DFT results

Crystal	Symmetry	Case	Theory	Lattice parameter a [angstrom]	c [angstrom]	Mass density [g/cm^3]	avg. NN distance r_NN [angstrom]	Minimum first-shell distance around S [angstrom]	Longest center-to-vertex distance in the S coordination polyhedron [angstrom]
ZnHg2Cd2S5	R3m	-1.5% biaxial strain in the (0001) plane	hybrid DFT (HSE06)	4.041	51.14	5.866	2.478	2.337	2.540